Task: estimate the GGA-PBEsol result for Si substituting for Sc at the Σ5 (210)[001] symmetric tilt grain boundary in L12 Al3Sc (0.89 solute atoms per nm²) (remark: not checked against measurements).
Answer: segregation energy from the same sort of site in bulk Al3Sc (negative if bound) (most stable site) -1.07 eV